First-principles data

We ran r2SCAN on Ca2Mg5Zn2Al in P4/mbm and found that its closest Mg–Zn contact distance is 2.74 angstrom, its closest Ca–Zn contact distance is 2.98 angstrom and its closest Mg–Al contact distance is 3.13 angstrom.